We ran r²SCAN on the (010) facet of orthorhombic ordered InP$_{0.2}$As$_{0.2}$Sb$_{0.6}$ (space group Imm2, orthorhombic) (8.9 Å thick) and found that its mean nearest-neighbor separation is 2.687 Å, its separation of the film's two opposite outermost atomic planes is 7.893 Å and its closest atom–atom distance is 2.529 Å.

We ran GGA-PBEsol on the (010) surface of RbBi2Br7 (space group P-1) (9.1 Å film) and found that its mean nearest-neighbor separation is 2.837 Å, its separation of the film's two opposite outermost atomic planes is 8.611 Å and its closest atom–atom distance is 2.677 Å.

When a nanosheet of rhombohedral Hf$_3$S$_3$Se$_2$Te (space group R3, rhombohedral) (2L) is calculated with HSE06+D3, the mean nearest-neighbor separation is 2.599 Å, the geometric thickness (center to center of the outermost atoms) is 9.643 Å and the average interlayer spacing is 6.397 Å.

When the (11$\bar{2}$0) facet of rhombohedral FeLaSi$_2$ (space group R$\bar{3}$m, rhombohedral) (7.8 Å thick) is calculated with GGA-PBEsol (remark: doubtful), the mean nearest-neighbor separation is 2.503 Å, the separation of the film's two opposite outermost atomic planes is 5.983 Å and the closest atom–atom distance is 2.304 Å.

We ran r²SCAN on the (101) facet of tetragonal AlHf$_4$Ni (space group P4/mcc, tetragonal) (8.1 Å thick) and found that its mean nearest-neighbor separation is 2.635 Å, its separation of the film's two opposite outermost atomic planes is 6.713 Å and its closest atom–atom distance is 2.490 Å.

We ran GGA-PBEsol on the (0001) facet of hexagonal Pt$_3$U (9.9 Å thick) and found that its mean nearest-neighbor separation is 2.818 Å, its separation of the film's two opposite outermost atomic planes is 7.394 Å and its closest atom–atom distance is 2.805 Å.

When a (010) slab of AuInTe$_3$Zr (approximately 8 Å thick, indexed in the ordered unit cell, with Hg on the outermost In sites) is calculated with GGA-PBEsol, the mean nearest-neighbor separation is 2.856 Å, the geometric thickness (center to center of the outermost atoms) is 7.980 Å and the nearest-neighbour separation between a substitutional atom and the host film is 3.488 Å.

When the (11$\bar{2}$0) facet of hexagonal CrIr (space group P$\bar{6}$m2, hexagonal) (6.6 Å thick) is calculated with r²SCAN (remark: doubtful: the cells may be in different spin or electronic states, so their differences needn't come from the stated change), the mean nearest-neighbor separation is 2.420 Å, the separation of the film's two opposite outermost atomic planes is 5.206 Å and the closest atom–atom distance is 2.304 Å.

We ran r²SCAN on the (10$\bar{1}$0) facet of rhombohedral Cu$_2$MgPtSc$_4$ (space group R$\bar{3}$m, rhombohedral) (4.0 Å thick) and found that its mean nearest-neighbor separation is 2.635 Å, its separation of the film's two opposite outermost atomic planes is 3.738 Å and its closest atom–atom distance is 2.481 Å.

We ran r²SCAN on the (100) surface of TiRuSi (space group Pnma) (9.0 Å film) and found that its mean nearest-neighbor separation is 2.449 Å, its separation of the film's two opposite outermost atomic planes is 9.182 Å and its closest atom–atom distance is 2.353 Å.

When the (010) facet of monoclinic Sc$_6$SiTe$_5$ (space group C2/m, monoclinic) (12.2 Å thick) is calculated with r²SCAN, the mean nearest-neighbor separation is 2.737 Å, the separation of the film's two opposite outermost atomic planes is 10.69 Å and the closest atom–atom distance is 2.550 Å.

We ran r²SCAN on the (100) facet of orthorhombic Hg$_2$O$_3$Zn (space group Cmc2$_1$, orthorhombic) (5.3 Å thick) and found that its mean nearest-neighbor separation is 1.961 Å, its separation of the film's two opposite outermost atomic planes is 3.229 Å and its closest atom–atom distance is 1.863 Å.

We ran r²SCAN on the (11-20) surface of La2Pt2SbP (space group P3m1) (6.6 Å film) and found that its mean nearest-neighbor separation is 2.661 Å, its separation of the film's two opposite outermost atomic planes is 5.190 Å and its closest atom–atom distance is 2.366 Å.

We ran r²SCAN on the (11-20) surface of MgZnSSe (space group R3m) (8.0 Å film) and found that its mean nearest-neighbor separation is 2.345 Å, its separation of the film's two opposite outermost atomic planes is 6.375 Å and its closest atom–atom distance is 2.245 Å.

When the (010) surface of Zr3TiVN5 (space group Imm2) (8.9 Å film) is calculated with r²SCAN (remark: not the ground state), the mean nearest-neighbor separation is 2.141 Å, the separation of the film's two opposite outermost atomic planes is 6.934 Å and the closest atom–atom distance is 2.001 Å.

When the (110) facet of cubic InIr$_2$Mg (space group Fm$\bar{3}$m, cubic) (8.9 Å thick) is calculated with r²SCAN, the mean nearest-neighbor separation is 2.682 Å, the separation of the film's two opposite outermost atomic planes is 7.270 Å and the closest atom–atom distance is 2.616 Å.

When the (11$\bar{2}$0) facet of trigonal Sn$_2$SrTe$_3$ (space group P$\bar{3}$m1, trigonal) (4.5 Å thick) is calculated with HSE, the mean nearest-neighbor separation is 2.962 Å, the separation of the film's two opposite outermost atomic planes is 2.215 Å and the closest atom–atom distance is 2.906 Å.

When the (11-20) surface of C40 TaSi2 (space group P6422) (3.2 Å film) is calculated with r²SCAN, the mean nearest-neighbor separation is 2.451 Å, the separation of the film's two opposite outermost atomic planes is 2.604 Å and the closest atom–atom distance is 2.317 Å.

We ran r²SCAN on the (010) surface of NbWPd2Si2 (space group P21/m) (7.4 Å film) and found that its mean nearest-neighbor separation is 2.435 Å, its separation of the film's two opposite outermost atomic planes is 5.821 Å and its closest atom–atom distance is 2.359 Å.

We ran HSE on the (001) surface of ZnAs2 (space group P21/c) (3.9 Å film) and found that its mean nearest-neighbor separation is 2.344 Å, its separation of the film's two opposite outermost atomic planes is 3.743 Å and its closest atom–atom distance is 2.262 Å.

When the (11$\bar{2}$0) facet of rhombohedral CCr$_2$Ga (space group R3m, rhombohedral) (7.1 Å thick) is calculated with GGA-PBEsol, the mean nearest-neighbor separation is 2.054 Å, the separation of the film's two opposite outermost atomic planes is 5.729 Å and the closest atom–atom distance is 1.860 Å.

We ran r²SCAN on the (110) facet of tetragonal BiInPt$_2$Ti$_2$ (space group I$\bar{4}$2d, tetragonal) (6.6 Å thick) and found that its mean nearest-neighbor separation is 2.630 Å, its separation of the film's two opposite outermost atomic planes is 5.050 Å and its closest atom–atom distance is 2.531 Å.

When the (10$\bar{1}$1) facet of rhombohedral Co$_6$Nb$_2$Ta$_5$ (space group R$\bar{3}$m, rhombohedral) (12.6 Å thick) is calculated with r²SCAN, the mean nearest-neighbor separation is 2.509 Å, the separation of the film's two opposite outermost atomic planes is 11.86 Å and the closest atom–atom distance is 2.369 Å.

When the (110) facet of cubic Cl$_6$Cs$_2$Mn (space group Fm$\bar{3}$m, cubic) (10.7 Å thick) is calculated with HSE, the mean nearest-neighbor separation is 2.572 Å, the separation of the film's two opposite outermost atomic planes is 10.46 Å and the closest atom–atom distance is 2.258 Å.

We ran r²SCAN on the (11-20) surface of TiPt3Si6 (space group P3m1) (5.7 Å film) and found that its mean nearest-neighbor separation is 2.410 Å, its separation of the film's two opposite outermost atomic planes is 4.626 Å and its closest atom–atom distance is 2.315 Å.

When the (10-10) surface of MgCu5 (space group R32) (6.5 Å film) is calculated with r²SCAN, the mean nearest-neighbor separation is 2.455 Å, the separation of the film's two opposite outermost atomic planes is 5.665 Å and the closest atom–atom distance is 2.391 Å.

We ran r2SCAN+D3(BJ) on a sheet of PdSnSe4 (space group P2/m) (3 layers) and found that its mean nearest-neighbor separation is 2.555 Å, its geometric thickness (center to center of the outermost atoms) is 14.31 Å and its average interlayer spacing is 5.652 Å.

We ran r²SCAN on the (100) facet of tetragonal HfNiPtZn (space group I$\bar{4}$m2, tetragonal) (4.0 Å thick) and found that its mean nearest-neighbor separation is 2.601 Å, its separation of the film's two opposite outermost atomic planes is 2.232 Å and its closest atom–atom distance is 2.583 Å.

When the (100) facet of orthorhombic Al$_2$GaPSb$_2$ (space group Imm2, orthorhombic) (4.2 Å thick) is calculated with HSE, the mean nearest-neighbor separation is 2.412 Å, the separation of the film's two opposite outermost atomic planes is 2.909 Å and the closest atom–atom distance is 2.296 Å.

When the (100) facet of tetragonal F$_6$MnNaRb$_2$ (space group I4/mmm, tetragonal) (5.9 Å thick) is calculated with HSE, the mean nearest-neighbor separation is 2.141 Å, the separation of the film's two opposite outermost atomic planes is 5.281 Å and the closest atom–atom distance is 1.815 Å.

When the (100) facet of monoclinic GaI$_2$ (space group C2, monoclinic) (16.5 Å thick) is calculated with HSE, the mean nearest-neighbor separation is 2.649 Å, the separation of the film's two opposite outermost atomic planes is 16.62 Å and the closest atom–atom distance is 2.507 Å.

When the (110) facet of cubic MgTiZn$_2$ (space group Fm$\bar{3}$m, cubic) (11.1 Å thick) is calculated with r²SCAN, the mean nearest-neighbor separation is 2.686 Å, the separation of the film's two opposite outermost atomic planes is 9.424 Å and the closest atom–atom distance is 2.611 Å.